Calculated properties

We ran PBEsol on Al substituting for Hg in Ag3Hg [Pm-3m] (1 in 8) and found that its density of states N(E) averaged over approximately E_F ± 0.4 eV is 0.268 states/eV per atom.